RbNbCl3 (P63/mmc) by DFT (PBE) → net magnetization 0.00 μB/atom
orthorhombic Gd8C8Br3 (No. 25) by r2SCAN+rVV10 → enthalpy of formation -0.80 eV atom⁻¹
O'3-NiNaO2 (No. 12) by r2SCAN+U → density 4.84 g/cm3, energy above the convex hull of competing phases 18 meV/atom, density of states at the Fermi level 0.08 per eV per atom; vs experiment: density = 4.72 g/cm³ (monoclinic low-temperature form)
orthorhombic VCsTeO6 (No. 74) by r2SCAN+U → computed band gap Eg 1.96 eV
rock-salt ZrN (No. 225) by DFT (r2SCAN) → density 7.25 g/cm3, E_coh per atom 7.18 eV atom⁻¹, density of states at the Fermi level 0.32 per eV per atom; vs experiment: density = 7.32 g/cm³ (fcc), cohesive energy = 7.52 eV per atom (NaCl type)
monoclinic Ca2SiB2O7 (No. 4) by hybrid DFT (HSE06) → net magnetization 0.00 μB/atom
La2MgRuO6 (P21/c) by DFT (r2SCAN) → mean atomic volume 12.3 Å³/atom
La2MnNbO6 (P21/c), double counting: following, kelvin: 1200 by PBEsol+DMFT at 1200 K → magnetic-ion contribution to the states at the poorer edge of the DMFT gap (0 if there is no gap or a wide band sets it) 69 %
orthorhombic VNaCl3 (No. 58) by DFT (PBE) → computed band gap Eg 1.52 eV
cubic Tl2S (No. 227) by r2SCAN+rVV10 → computed band gap Eg 0.55 eV; vs experiment: Tl2S (R-3): band gap = 1.2 eV
cubic Ni4ZrMg (No. 216) by DFT (r2SCAN) → density 7.39 g/cm3, energy above the convex hull of competing phases -36 meV/atom, E_coh per atom 4.72 eV atom⁻¹, density of states at the Fermi level 0.49 per eV per atom
rhombohedral TcReCa2O6 (No. 148) by DFT (r2SCAN) → density 6.52 g/cm3, E_coh per atom 5.86 eV atom⁻¹
Ca3NF3 (Pm-3m) by DFT (r2SCAN) → computed min. direct gap 2.58 eV
tetragonal HgCsBrCl2 (No. 127) by hybrid DFT (HSE06) → computed band gap Eg 1.18 eV
monoclinic FeBaCl5 (No. 15) by DFT (r2SCAN) → computed band gap Eg 1.19 eV
trigonal Be4FeV (No. 164) by DFT (r2SCAN) → bulk modulus B0 142 GPa